Calculated properties

With HSE06 on r2SCAN geometries, we obtain for a primary knock-on fluorine atom in AlF₃ (α-AlF₃ structure, struck atom bonded to 2 Al, 176-atom cell, T = 0 K, recoil about 3° off [101̄0] and 49° off the nearest bond vector, passing 0.3 Å from the F atom 5.0 Å ahead, one 29.7 eV recoil run) (remark: not checked against measurements) an E_stored (relaxed defect configuration) of 5.42 eV.
Calculations on Cr on Hf's site in HfZrO4 [Pc] (polar orthorhombic phase, Hf and Zr in alternate (001) planes, charge +1, spin 1/2, about C1 symmetry, nucleus: Hf with 7 O at 2.09 to 2.26 Å, 3.55 Å from the atom with the most spin) with PBEsol on HSE06 geometries (remark: may be spin-contaminated) yield a spin density integrated over the atom's Voronoi cell of 0.004 electrons.
Calculations on vacancy-mediated Au diffusion in MoC [#187] (occupying the C lattice site, associated with a missing C atom) with RPBE on r2SCAN geometries (remark: not checked against measurements; an upper bound; activation energies built on it missed their lab check) yield a barrier to migration parallel to the (001) plane of 2.85 eV, an upper bound on the migration barrier for three-dimensional diffusion of 3.96 eV and an energy of the highest solute–vacancy exchange transition state above the lowest-energy solute–vacancy pair of 1.75 eV.
Calculations on Re_Si in α-Si₃N₄ [#159] (Wyckoff position 6c, coordinated by 4 N at an average distance of 1.74 Å) with DFT (r2SCAN) (remark: the spin is unsure) yield a m_loc(Re), q = -4, PAW-sphere projection of 0.60 μ_B.
With r2SCAN with HSE06 band edges, we obtain for Wᵢ in Si₂CN₄ [#41] (W chemical potential of -1.76 eV relative to its elemental reference) (remark: a lower state may be missing; the host itself is unstable; the chemical potentials are unsure; an unsure finite-size correction; not checked against measurements) a formation energy (charge +3, Fermi level at VBM) of 1.54 eV, a formation energy (charge +2, Fermi level at VBM) of 1.90 eV and a formation energy (charge -3, Fermi level at VBM) of 19.05 eV.
With PBEsol on rescaled r2SCAN geometries, we obtain for a freestanding [101̄0]-oriented nanowire, 0.82 nm in diameter, of NbSi₂ [#180] (modeled as a periodic Nb₁₀Si₂₀ cell of 30 atoms) (remark: this method missed its lab check on elements' work functions) a WF of 4.20 eV.
With HSE06 + one-dimensional multiphonon theory, we obtain for C_O in o-HfO₂ [#29] (O site with Hf coordination number 4 and average bond distance 2.18 Å, supercell moment 1 μB for charge -1, 0 μB for charge -2) (remark: from an extrapolated curve; other routes probably dominate; such values missed their lab check badly, and real capture can be far faster) a direct nonradiative multiphonon hole capture cross section at T = 300 K, initial charge state -2 of 3.6e-24 cm², a direct nonradiative multiphonon hole capture cross section at T = 450 K, initial charge state -2 of 9.7e-23 cm², a Cp (300 K, direct multiphonon capture, defect charge q = -2 before capture) of 2.2e-17 cm³/s and an activation energy of the hole capture cross section near 300 K for charge state -2 of 0.18 eV.
With DFT (r2SCAN), we obtain for interstitial H near the interface of amorphous La2O3 on amorphous HfO2 (0.1 Å into the amorphous La2O3 from interface 1, bonded to 1 O at charge +1, bonded to 1 Hf + 2 La at charge -1, Fermi level at the VBM of amorphous La2O3, against H2 molecules) (remark: one site in one model; the H stays a proton, with its electrons on the stack's own atoms; not checked against measurements) a formation energy of the defect with charge q = 0 of 1.21 eV.
With harmonic transition-state theory on optB88-vdW//rev-vdW-DF2, we obtain for the reaction Al(hfac)* → Al* + hfac* on Al/Cu-terminated η2-CuAl(001) (axes b < c < a) (hfac: hexafluoroacetylacetonate) (remark: the same calculation in rev-vdW-DF2 missed its lab check on barriers; the barrier may be too low, as DFT didn't follow the whole path) a log10 k_fwd (s⁻¹) at 200 °C of -1.9, a log10 k_fwd (s⁻¹) at 300 °C of 0.8, a log10 k_fwd (s⁻¹) at 400 °C of 2.6 and a log10 of the backward rate constant in site⁻¹ s⁻¹ at 300 °C and unit coverages of 3.4.
Calculations on Ca on Y's site next to Hf on Y's site in cubic Y2O3 [Ia-3] (in its lowest form at each charge) with HSEsol (remark: not checked against measurements) yield a transition level ε(0/+1) measured from the VBM of 0.34 eV, a dε(+1/0)/dP, referenced to the VBM of -7 meV/GPa and a rate of change with pressure of EC − ET for the (+1/0) level of 34 meV/GPa.
With DFT (r2SCAN), we obtain for an O atom (bonded to 2 In and 2 Zn at 2.03 to 2.18 Å) in a-In–Ga–Zn–O with cation ratio In:Ga:Zn = 2:1:2 (no defects, quench #5) (remark: such values missed their lab check; a learned potential made the glass) a ¹⁷O quadrupole coupling constant (C_Q) of -3.03 MHz and a ηQ of 0.07.
With HSE06-D3(BJ)//r2SCAN+rVV10, we obtain for the reaction Cu(THF)* + Cl* → Cu vacancy + CuCl(THF)(g) at a top Cu atom (originally bonded to 3 Cl) on (110) CuCl (A = 1.60 nm² per surface cell) (remark: not checked against measurements; the whole slab distorted, so it may not be the real surface) a ΔE_des of the etch product of 2.45 eV.
With LAK on r2SCAN geometries, we obtain for a Zn atom (bonded to 4 O; 3.49 Å from the defect) at an O vacancy holding one H (charge +1; as H on metal; the missing O was bonded to 4 Zn; nearest metals Zn at 1.9 Å, Zn at 2.0 Å, Zn at 2.1 Å, Zn at 2.7 Å and Zn at 3.4 Å) in amorphous ternary oxide containing indium and zinc in a mole ratio of 1 to 3 (remark: such values missed their lab check; a learned potential made the glass) a nuclear quadrupole coupling constant C_Q of ⁶⁷Zn of -19.7 MHz.
Calculations on gaseous Cu(CH3O)(cod) (cod: 1,5-cyclooctadiene) with ωB97X-D3(BJ) yield a dipole moment of 5.97 D.
Calculations on the Mg_B–C_N complex in cubic BN (charge -1, C3v symmetry, atom: the defect's C, with 3 B and 1 Mg as neighbours) with HSE06 at r2SCAN's lattice yield a largest wavenumber from the one-atom partial Hessian (rest of the lattice frozen) of 1004 cm-1.
With DFT (r2SCAN), we obtain for an O atom (bonded to 1 In, 1 Ga and 1 Zn; to 1 In, 1 Ga and 2 Zn without the defect; 2.70 Å from the defect) at interstitial H (charge +1; as a hydroxyl; nearest metals Ga at 2.3 Å, Zn at 2.4 Å, Zn at 2.4 Å, Ga at 2.7 Å and Zn at 2.7 Å) in a-In–Ga–Zn–O with cation ratio In:Ga:Zn = 1:3:2 (remark: not checked against measurements; a learned potential made the glass; without the cell's charged background, about 0.2 eV higher per unit of positive charge; with the core hole its sign may differ) an initial-state ΔBE(O 1s) vs. the O mean in the defect-free film of -0.18 eV and an initial-state O 1s core-level binding energy shift relative to the same atom in the defect-free structure of -0.43 eV.
Calculations on the Ga_Zr–C_O complex in monoclinic ZrO₂ (+3 charge state, on the oxygen site with 3 zirconium neighbors between 2.05 and 2.16 Å) with DFT (r2SCAN) yield an atoms-in-molecules (AIM) charge of one oxygen atom 3.1 Å from the defect's center of -1.31 e, an atoms-in-molecules (AIM) charge of one zirconium atom 3.2 Å from the defect's center of 2.64 e, an atoms-in-molecules (AIM) charge of one oxygen atom 3.4 Å from the defect's center of -1.36 e, an atoms-in-molecules (AIM) charge of one oxygen atom 3.8 Å from the defect's center of -1.31 e, an atoms-in-molecules (AIM) charge of one oxygen atom 3.9 Å from the defect's center of -1.32 e and an atoms-in-molecules (AIM) charge of one oxygen atom 4.0 Å from the defect's center of -1.31 e.
With binary-encounter-Bethe (BEB) theory on G0W0 levels//ωB97X-D3(BJ), we obtain for gaseous MoH3 (name: molybdenum trihydride) (remark: not checked against measurements) a k_ion (Maxwellian electrons, kBT = 2 eV) of 4.1e-16 m³/s, a k_ion (Maxwellian electrons, kBT = 3 eV) of 2.9e-15 m³/s, a k_ion (Maxwellian electrons, kBT = 5 eV) of 1.6e-14 m³/s and a k_ion (Maxwellian electrons, kBT = 10 eV) of 6.9e-14 m³/s.
With r2SCAN+rVV10//rev-vdW-DF2, we obtain for SiH3Cl adsorbed on Co/Si-terminated CoSi(100) precovered with 1.9 (Cp) per nm² (1.56 nm² cell) (remark: the same calculation in rev-vdW-DF2 missed its lab check on clean surfaces; it may split as it lands; the slab's lower magnetic state isn't used) an adsorption energy E_ads (negative = bound) of -1.90 eV.
With ωB97M-V/SMD//B3LYP-D4, we obtain for N(CH₃)₄⁺-assisted Si–N cleavage by aqueous OH⁻ in the Si(CH₂SiH₃)(OH)₂-NHSiH₃ model of SiCN (microsolvated by 3 additional H2O, c(preassociated etchant) = 1 mol/L, associative path) (remark: this method missed its lab check; ωB97M-V's Si-N barriers are far below those from measured etch rates) a ΔG‡ at 25 °C (maximum rise in G from the reactants or any prior minimum) of 67.3 kJ mol⁻¹ and a log10 k (Eyring, per bond, k in s⁻¹, 25 °C, 1 M preassociated etchant) of 1.0.
With DFT (r2SCAN), we obtain for Sc_Al in Al₇BN₈ [#8] (ordered compound, not a random alloy, Wyckoff site 4b, 4 × N at d_avg = 1.90 Å) (remark: this charge state isn't settled; may be far off, from a poor partition) a Bader charge on Sc for defect charge state q = +3 of 1.88 e.
Calculations on HfS₂ [#164] (1T, tensile strain along [101̄0] with all other stresses allowed to relax) with r2SCAN+rVV10 yield a gap between the layers (at 0% tensile strain) of 3.000 Å, a gap between the layers (at 1% tensile strain) of 3.002 Å, a gap between the layers (at 2.5% tensile strain) of 3.004 Å, a gap between the layers (at 5% tensile strain) of 3.010 Å, a gap between the layers (at 7.5% tensile strain) of 3.010 Å and a gap between the layers (at 10% tensile strain) of 3.005 Å.
Calculations on Fe substituting for Al at a mixed (a+c) threading dislocation in AlN [#186] (1/3⟨11-23⟩(11̄00) slip system, dislocation line along [0001], lowest-energy core configuration found, 1 defect per 10.0 Å of dislocation length) with DFT (r2SCAN) (remark: not checked against measurements) yield a Fermi level above the bulk VBM at which the defect at the core changes between charge states +1 and 0 of 1.32 eV, a Fermi level above the bulk VBM at which the defect at the core changes between charge states 0 and -1 of 2.51 eV, a Fermi level above the bulk VBM at which the defect at the core changes between charge states -1 and -2 of 3.37 eV, a +1/0 charge-state transition energy in the bulk crystal, away from the dislocation, referenced to the bulk valence band edge of 0.34 eV and a 0/-1 charge-state transition energy in the bulk crystal, away from the dislocation, referenced to the bulk valence band edge of 3.10 eV.
Calculations on interstitial C in 3C-SiC [F-43m] (net spin 1 μB at charge +1 and 2 μB at charge 0) with r2SCAN + one-dimensional multiphonon theory with HSE06 coupling (remark: the spin is unsure; the carrier changes its orbital on the way; from an extrapolated curve; other routes probably dominate; such values missed their lab check badly, and real capture can be far faster) yield a direct nonradiative multiphonon hole capture cross section at T = 300 K, initial charge state 0 of 3.7e-18 cm².
With PBEsol on r2SCAN geometries, we obtain for an isolated Ni atom dissolved in a-SiOₓ of composition x = 1.5 (EF − E_VBM = Eg/2) (remark: not checked against measurements; the glass is a bond-switching model) a most stable charge state of 0.00 e.
With hybrid DFT (HSE06), we obtain for Sr_Sb in rhombohedral Sb₂Te₃ [#166] (atoms exchanged with reservoirs of the pure elements) (remark: an unsure finite-size correction; not checked against measurements) an E_form (EF at midgap) of -3.25 eV, a most stable charge state with the Fermi level at midgap of -1 e and a formation energy (charge -1, Fermi level at VBM) of -3.01 eV.
Calculations on interstitial H near the interface of amorphous Al2O3 on ZnO(11-20) (on the a-Al₂O₃ side, 1.8 Å from interface 1, bonds: 1 O at charge +1, 1 Al at charge -1) with TASK (remark: one site in one model; not converged with the cell's size; the same calculation in HSE06 missed its lab check) yield a disproportionation energy U_eff for 2 D^q → D^(q+1) + D^(q−1), q = 0 of -4.22 eV.
With r2SCAN on PBEsol geometries, we obtain for structurally amorphous Ti₆₀B₁₅N₂₅ (melt-and-quench method) (remark: some light atoms bonded to each other; a learned potential made the glass) a density of states at the Fermi level of 0.56 states/(eV atom).
With RPBE + harmonic transition-state theory on rescaled rev-vdW-DF2 geometries and vibrations, we obtain for Cl diffusion into the Si-terminated TaSi₂(101̄2) surface (1.0 Cl atoms per nm², from the lowest-energy adsorption site to the lowest-energy subsurface site at depth ≤ 2.15 Å) (remark: not checked against measurements; a host atom moved far off its site; the saddle leads to a state with a displaced host atom) a log₁₀[k(200 °C)/s⁻¹] of -60.5, a log₁₀[k(300 °C)/s⁻¹] of -47.8 and a log₁₀[k(400 °C)/s⁻¹] of -38.9.
With DFT (r2SCAN), we obtain for an O atom (bonded to 2 In, 1 Ga and 1 Zn; 3.57 Å from the defect) at an O vacancy holding one H (charge +1; as H on metal; the missing O was bonded to 1 In, 2 Ga and 1 Zn; nearest metals Ga at 1.9 Å, In at 2.4 Å, Zn at 2.5 Å, Ga at 2.6 Å and Ga at 3.5 Å) in a-In–Ga–Zn–O with cation ratio In:Ga:Zn = 3:2:1 (remark: not checked against measurements; a learned potential made the glass; without the cell's charged background, about 0.2 eV higher per unit of positive charge; with the core hole its sign may differ) an initial-state ΔBE(O 1s) vs. the O mean in the defect-free film of 0.48 eV and an initial-state O 1s core-level binding energy shift relative to the same atom in the defect-free structure of 0.25 eV.
Calculations on the v_O–Hf_Al complex in corundum (Al₂O₃) (charge 0, spin 1/2, about C1 symmetry, nucleus: O with 4 Al at 1.85 to 2.02 Å, 3.27 Å from the atom with the most spin) with r2SCAN on HSE06 geometries (remark: in a test radical the isotropic part was over 25% off the all-electron value) yield an isotropic hyperfine parameter a for ¹⁷O of -32.8 MHz and a ¹⁷O anisotropic HFCC A_aniso (A∥ = A_iso + 2A_aniso) of -5.30 MHz.
With ωB97X-D3(BJ), we obtain for the gas-phase abstraction Ti(CH3)2Cp2 + CH3 → Ti(CH2)(CH3)Cp2 + CH4 a C–H bond distance (reacting bond, first reactant) of 1.10 Å, a Mayer bond index for the C-H bond that reacts in the first reactant of 0.91, a Ti Hirshfeld charge (first reactant) of 0.34 e and a Hirshfeld partial charge on C at the reaction center of the first reactant of -0.28 e.